Computed values

AgAlTe2 [P-4m2] by HSE06 → calculated E_gap 1.43 eV [lab value: AgAlTe2 (chalcopyrite, I-42d): band gap 2.27 eV (direct)]
TlTmTe2 [R-3m] by r2SCAN+rVV10 → bulk elastic modulus 37 GPa
cubic cesium sodium lanthanum bromide by diffusion Monte Carlo on cohesion (with LDA's fixed nodes) → cohesive energy E_coh from diffusion quantum Monte Carlo 3.73 eV/atom
CsI2Br (cesium diiodobromide) [Pnma] by HSE06 → calculated minimum vertical gap between the valence and conduction bands 2.87 eV
GdPtSi [Pnma] by PBE → density 10.96 g/cm3, E_hull (compound itself excluded from the hull) -85 meV per atom, atomization energy per atom 5.75 eV/atom, density of states at the Fermi level 0.49 per eV per atom
FrCsSe2 [R3m] by r²SCAN → calculated E_gap 1.91 eV
YBiS3 [Pnma] by r2SCAN+rVV10 → total magnetic moment per atom 0.00 Bohr magnetons per atom
Ag2EuSiSe4 [I222] by r2SCAN+rVV10 → density 6.13 g/cm3, E_hull (compound itself excluded from the hull) 1 meV per atom, atomization energy per atom 3.88 eV/atom